formula	space group	system	method	remark	result
Pb4S2SeTe	P-1	neutral Pb vacancy (next to 3 S and 3 Se), 32-atom cell, from the pure elements	LAK	doubtful: it includes the strain energy of another functional's geometry	formation energy E_f 2.7 eV
UFe2Si2	I4/mmm	(100) surface, 7.8 Å film	DFT (r2SCAN)	doubtful	surface energy σ 2.1 J/m2
YMnAu4	P4/mmm	(110)-oriented surface, film 10.0 angstroms in thickness	hybrid DFT (HSE06)	-	magnetization M 0.8 Bohr magnetons per atom
ordered AlP0.4As0.6	C2	(100)-oriented surface, film 13.3 angstroms in thickness	HISS+SOC	-	theoretical Eg (direct) 1.254 eV
In7As2Sb5	P1	neutral antimony self-interstitial (Sb_i), simulation box of 42 atoms	DFT (r2SCAN)	doubtful: the moment doesn't fit the electron count, so bands are partly filled on this k-mesh	total spin magnetic moment of the cell 0.750 Bohr magnetons; largest single-site spin moment (m_max) 0.179 Bohr magnetons
CuAuAg7	P312	-	hybrid DFT (HSE06)	-	cell volume per atom 17 Å3/atom
KRbAg2O4	Amm2	-	AM05	-	CBM effective mass 1.39 m0
alpha-tellurium dioxide	P41212	iron dopant on a tellurium site (Fe_Te), 1/16 substitution	DFT (r2SCAN)	doubtful	substitution energy 0.3 eV
Pb5Sn2S7	P-1	-	DFT-PBEsol	-	enthalpy of formation -0.5 eV/atom
Ba2Cu2Cd2S5	C2/m	(100)-oriented surface, film 6.6 angstroms in thickness	BEEF-vdW	-	ionisation energy 3.7 eV
Y4HfRh5	P4/mmm	-	DFT-PBEsol	-	electronic DOS in a window of about ±0.2 eV centered on the Fermi energy 0.493 states/eV per atom; G_VRH 37.46 GPa; isotropic Young's modulus in the Voigt–Reuss–Hill (VRH) scheme 102.6 GPa; C11 176.4 GPa; C12 105.0 GPa; C13 113.2 GPa
eta-manganese(II) nitride	I4/mmm	(110)-oriented surface, film 5.9 angstroms in thickness	DFT (r2SCAN)	not the ground state	electronic DOS in a window of about ±0.2 eV centered on the Fermi energy 0.540 states/eV per atom; spin polarization ratio near the Fermi energy 11.01 %; largest single-site spin moment (m_max) 3.558 Bohr magnetons
ZrAg4	-	(001) film, about 14 Å thick ({110} on the underlying cubic axes)	MS0	-	electronic DOS in a window of about ±0.2 eV centered on the Fermi energy 0.427 states/eV per atom
ordered Mg0.375Cd0.125Zn0.5O	P3m1	neutral zinc vacancy (V_Zn) (site 1 of 4), simulation box of 48 atoms	DFT (r2SCAN)	-	mean radial shift ⟨Δr⟩ of the defect's first neighbours (negative if inward) 0.266 Å; maximum change in position of a host atom 0.273 Å
Ni3InSn5	P6/mmm	neutral tin vacancy (V_Sn) (next to 6 Ni), 27-atom cell, μi = μi(pure element)	MACE-MPA-0 (machine-learned potential)	-	formation energy E_f 2.6 eV
Mg2Rh	P-62m	-	hybrid DFT (HSE06)	doubtful: it includes the strain energy of another functional's geometry	enthalpy of formation -0.5 eV/atom
Al6PAs5	C2	(100)-oriented surface, film 12.0 angstroms in thickness	DFT-PBEsol	-	surface energy σ 0.8 J/m2
bismuth diselenide	C2/m	nanosheet, layer count 1	TASK	-	ionisation energy 5.6 eV
Rb2Se5	C2/m	(010)-oriented surface, film 8.5 angstroms in thickness	DFT (r2SCAN)	-	electron affinity 3.0 eV
TaNb2Mo3	P4/mmm	-	DFT-PBEsol	-	C33 418.2 GPa; C44 73.09 GPa; VRH Poisson's ratio 0.330; polycrystalline longitudinal sound velocity 5.692 km s⁻¹; shear sound speed (polycrystalline) 2.865 km s⁻¹; elastic Debye temperature θD 377.2 K
Ca2Pd3AuGa4	P-4m2	-	r²SCAN+SOC	-	electronic DOS in a window of about ±0.4 eV centered on the Fermi energy 0.493 states/eV per atom
InSbSe3	Cmc21	-	r²SCAN+D3(BJ)	-	cell volume per atom 27 Å3/atom
YNi2Cu	R-3m	(11-20) surface, 6.1 Å film	DFT (r2SCAN)	-	surface energy σ 1.7 J/m2
manganese distannide	I4/mcm	tantalum dopant on a manganese site (Ta_Mn), 1/8 substitution	SevenNet-l3i5 (machine-learned potential)	-	substitution energy 0.0 eV